First-principles data

Compound  Symmetry  Case  Method  G0W0 ionization potential [eV]  Electron affinity χ at the G_0W_0 level [eV]
γ-Y2Si2O7  P21/c  (010) face  G₀W₀@r2SCAN, with the vacuum from r2SCAN  8.91  1.15
Mg3TeO6  R-3  (11-20) face  G₀W₀@r2SCAN, with the vacuum from r2SCAN  7.87  1.52